crystal & system & theory & remark & result \\
\hline
H2_ad → 2 H_ad on Mo(110) with a preadsorbed H layer of 10.7 atoms nm⁻² & periodic surface cell of 1.12 square nanometres & optB88-vdW//rev-vdW-DF2 & not checked against measurements; it may split as it lands & ΔE_rxn (species adsorbed separately) -1.08 eV \\
bond scission of adsorbed CH3C(CH)OH that gives CH2C(CH)OH* and H* on ruthenium (0001) & - & r²SCAN+rVV10//rev-vdW-DF2 & not checked against measurements & ΔE_rxn (species adsorbed separately) -0.25 eV \\
reaction EtCpH* → (EtCp)* + H* on Ni/Si-terminated NiSi(111) & EtCpH: 1-ethylcyclopentadiene & RPBE//rev-vdW-DF2 & not checked against measurements & ΔE_rxn (species adsorbed separately) -0.47 eV \\
amorphous SiO2 surface with an OH density of 4.1 nm⁻² & reaction O-[C3H9Si]* + Mo(NtBu)2(NMe2)2 → O-Mo(NtBu)2(NMe2)* + [C3H9Si]NMe2 (Mo(NtBu)2(NMe2)2 = bis(tert-butylimido)bis(dimethylamido)molybdenum) at a full inhibitor layer of (dimethylamino)trimethylsilane (bound by SiMe3(NMe2) + H* → SiC3H9* + C2H7N; 2.8 per nm²), 1.45 nm² periodic slab model & r²SCAN+rVV10 & not checked against measurements; one patch of a glass that a learned potential made; the slab has a lower form & ΔE_rxn (separated reactants → adsorbed products) 1.22 eV; overall reaction energy, separated reactants to separated products 0.14 eV \\